{"compound": "Zr2NbS3Te3", "space_group": "P3m1", "method": "r²SCAN+D3(BJ)", "E_f [eV atom⁻¹]": -1.21}